{"formula": "TaMo3S8", "sg": "#187", "xc": "DFT-PBE", "electronic DOS in a window of about ±0.4 eV centered on the Fermi energy [states/eV per atom]": 0.173}
{"formula": "WVSe2Te2", "sg": "P-6m2", "case": "I substituting for Te, 1 in 8", "xc": "DFT-PBE", "electronic DOS in a window of about ±0.4 eV centered on the Fermi energy [states/eV per atom]": 0.285, "spin polarization P close to the Fermi level [%]": -40.32, "M_tot per cell [μB]": 3, "maximum spin magnetic moment on a single atom [μB]": 1.064}
{"formula": "HfTi2N3", "sg": "#164", "xc": "AM05", "electronic DOS in a window of about ±0.4 eV centered on the Fermi energy [states/eV per atom]": 0.369}
{"formula": "Ti2MoReS8", "sg": "#25", "xc": "DFT-PBE", "electronic DOS in a window of about ±0.4 eV centered on the Fermi energy [states/eV per atom]": 0.433}
{"formula": "ordered WSe0.5Te1.5", "sg": "#6", "case": "As_{Te} defect (site 1 of 6), 1-in-12 replacement", "xc": "PBE+D3(BJ)", "electronic DOS in a window of about ±0.4 eV centered on the Fermi energy [states/eV per atom]": 0.316}
{"formula": "GeSSe", "sg": "P3m1", "case": "P substituting for S (site 1 of 2), 5.56% P", "xc": "DFT (r2SCAN)", "electronic DOS in a window of about ±0.4 eV centered on the Fermi energy [states/eV per atom]": 0.187}
{"formula": "FeAl", "sg": "Pm-3m", "case": "Sn substituting for Al, 1 in 16", "xc": "DFT-PBEsol", "electronic DOS in a window of about ±0.4 eV centered on the Fermi energy [states/eV per atom]": 1.081, "spin polarization P close to the Fermi level [%]": -59.42, "M_tot per cell [μB]": 10.11, "maximum spin magnetic moment on a single atom [μB]": 0.868}
{"formula": "CoRuAl2", "sg": "Fm-3m", "case": "neutral Ru vacancy, 32-atom cell", "xc": "MS2", "remark": "doubtful", "electronic DOS in a window of about ±0.4 eV centered on the Fermi energy [states/eV per atom]": 0.390}
{"formula": "iron palladium", "sg": "#166", "case": "Ni_{Pd} defect, 12.5% Ni-doped", "xc": "DFT-PBEsol", "electronic DOS in a window of about ±0.4 eV centered on the Fermi energy [states/eV per atom]": 0.931, "spin polarization P close to the Fermi level [%]": -60.70, "M_tot per cell [μB]": 25.07, "maximum spin magnetic moment on a single atom [μB]": 2.787}
{"formula": "HfTaC2", "sg": "#123", "case": "O_{C} defect (next to 2 Hf and 4 Ta), 1-in-16 replacement", "xc": "DFT (r2SCAN)", "electronic DOS in a window of about ±0.4 eV centered on the Fermi energy [states/eV per atom]": 0.247}
{"formula": "LaIr3Ge2", "sg": "#191", "xc": "r²SCAN+SOC", "electronic DOS in a window of about ±0.4 eV centered on the Fermi energy [states/eV per atom]": 0.324}
{"formula": "Li2AuCd", "sg": "#225", "case": "neutral Vac_{Cd} defect, cell size N_atoms = 32", "xc": "DFT (r2SCAN)", "electronic DOS in a window of about ±0.4 eV centered on the Fermi energy [states/eV per atom]": 0.292}